## chalcopyrite cadmium tin phosphide in I-42d, shear strain of +5.4% between the [110] and [001] directions
AK13 results
hole effective mass (harmonic mean over directions): 0.296 m_e

## LaH2Br in R-3m, +1.5% shear strain between [11-20] and [0001]
vdW-DF results
hole effective mass (harmonic mean over directions): 0.626 m_e